{"formula": "N2RbW", "sg": "Fd-3m, no. 227", "xc": "r2SCAN", "B0 [GPa]": 123}
{"formula": "CeMgNSb", "sg": "P4/nmm, no. 129", "xc": "HSE06", "computed band gap [eV]": 0.77}
{"formula": "Al2Cr3V3", "sg": "Ia-3d, no. 230", "xc": "r2SCAN", "B0 [GPa]": 100}
{"formula": "ordered Mg0.25Cd0.75", "sg": "Pm-3m, no. 221", "measured": "Mg0.25Cd0.75 (P63/mmc): bulk modulus 40.1 GPa (Voigt average from measured stiffnesses)", "xc": "r2SCAN", "B0 [GPa]": 53}
{"formula": "FeO4RbSi", "sg": "P2_1, no. 4", "xc": "r²SCAN+U+rVV10", "shear modulus [GPa]": 22, "Young's modulus E [GPa]": 55}
{"formula": "MgN3Ti2", "sg": "C2/m, no. 12", "case": "spin-orbit: if heavy", "xc": "phonons alone in r²SCAN, at 300 K", "resistivity due to electron-phonon scattering at room temperature [micro-ohm cm]": 31.43, "electron λ_mfp (300 K, r2SCAN, any SOC correction applied) [nm]": 4.5}
{"formula": "AlGeP", "sg": "P3m1, no. 156", "case": "(11-22) surface plane", "xc": "r2SCAN", "specific surface energy [J/m^2]": 1.08}
{"formula": "Al2N4OSiW", "sg": "P3m1, no. 156", "xc": "r²SCAN+rVV10", "total magnetic moment per atom [Bohr magnetons per atom]": 0.00}
{"formula": "KPPtSi2", "sg": "I4mm, no. 107", "case": "(001) surface plane", "xc": "PBEsol", "specific surface energy [J/m^2]": 0.60}
{"formula": "NiGe2", "sg": "Pnnm", "xc": "r2SCAN", "total magnetic moment per atom [Bohr magnetons per atom]": 0.00}
{"formula": "LaInP2S6", "sg": "P21", "xc": "HSE06", "computed smallest direct gap [eV]": 2.54, "computed electronic band gap Eg with SOC included [eV]": 2.37}
{"formula": "RuSeTe", "sg": "Pmn2_1, no. 31", "xc": "r2SCAN", "computed band gap [eV]": 0.73}